Calculated properties

Compound, Symmetry, Method, Formation enthalpy [eV per atom]
n = 3 Ruddlesden–Popper Sr4Ti3O10, -, r2SCAN+U+rVV10, -3.45
orthorhombic AgCu2AsS4, Pmn2_1, HSE, -0.26
tetragonal Na2HgO2, I4/mmm, r2SCAN+rVV10, -1.23
cubic double perovskite Ba2ZnWO6, -, HSE, -2.50